DFT results

DFT-PBEsol run on ScZnSi [P-6m2] finished: near-Fermi-level density of states (DOS, window half-width ≈ 0.4 eV) = 0.405 states/eV per atom
LAK run on HfTa3O8 [C2/m] finished: near-Fermi-level density of states (DOS, window half-width ≈ 0.4 eV) = 0.393 states/eV per atom